r²SCAN gives trigonal KLa(SO4)2·H2O (P3_221, No. 154) a volume of 13.2 Å³/atom.
r²SCAN predicts that Mg2Co3As (R-3m) has a volume of 13.6 Å³/atom.
r²SCAN+rVV10 predicts that C13H18N2O4 (P-1) has a volume of 9.0 Å³/atom.
r²SCAN predicts that tetragonal B2SeS2 (I4_1md, No. 109) has a volume of 15.9 Å³/atom.
r²SCAN predicts that tetragonal CuIr4La2As3 (P-4m2, No. 115) has a volume of 18.3 Å³/atom.
r²SCAN predicts that tetragonal IrCo2Nb2 (P4/mbm, No. 127) has a volume of 14.1 Å³/atom.
r²SCAN+rVV10 gives Mg2Sn2Bi (P21/m) a volume of 26.2 Å³/atom.
r²SCAN predicts that monoclinic Ta2Pr5O12 (C2/m, No. 12) has a volume of 15.3 Å³/atom.
r²SCAN predicts that orthorhombic AuCuRhSc (Pmmm, No. 47) has a volume of 15.2 Å³/atom.
r²SCAN gives rhombohedral Ti2CSb (R-3m, No. 166) a volume of 15.2 Å³/atom.
r²SCAN gives monoclinic Zn3Ni7 (C2/m, No. 12) a volume of 11.1 Å³/atom.
r²SCAN+rVV10 predicts that monoclinic RbHgI3·H2O (Cc, No. 9) has a volume of 29.2 Å³/atom.
r²SCAN+U predicts that K2CuNiF6 (P4/mmm) has a volume of 12.9 Å³/atom.
r²SCAN+rVV10 predicts that monoclinic ZnTlKBr4 (P2_1/m, No. 11) has a volume of 31.9 Å³/atom.
r²SCAN predicts that triclinic SnInAg (P1, No. 1) has a volume of 24.1 Å³/atom.
r²SCAN gives rhombohedral FeCaLi3N3 (R-3, No. 148) a volume of 10.8 Å³/atom.